First-principles data

When Ba₃Rh(CN)₃ in P6₃/m is calculated with DFT-r2SCAN, the mean Bader basin volume (Ba) is 28.2 Å³, the mean Bader basin volume (Rh) is 29.3 Å³, the mean Bader basin volume (C) is 11.0 Å³ and the mean Bader basin volume (N) is 20.7 Å³.